Simulation summary

According to LAK on r2SCAN geometries, an In atom (neighbours O at 2.12, 2.13, 2.18, 2.55 and 2.57 Å; H at 1.77 Å; nearest metal Ga at 3.31 Å; 1.77 Å from the defect) at an O vacancy holding one H (charge 0; as H on metal; the missing O was bonded to 1 In, 1 Ga and 2 Zn; nearest metals Ga at 1.8 Å, Zn at 2.1 Å, In at 2.4 Å, Zn at 2.5 Å and Ga at 3.5 Å) in amorphous InGaZnO4 (cooled at 3 K/ps) (remark: not checked against measurements; a learned potential made the glass; it may ionize in a larger cell; the isotropic part lacks core polarization; this form is never the stable one in HSE06) has a ¹¹⁵In isotropic hyperfine coupling constant of 184 MHz, a ¹¹⁵In hyperfine coupling tensor principal component (smallest in magnitude) of 172 MHz, an intermediate-magnitude principal value of the ¹¹⁵In hyperfine tensor of 175 MHz and a ¹¹⁵In hyperfine coupling tensor principal component (largest in magnitude) of 204 MHz.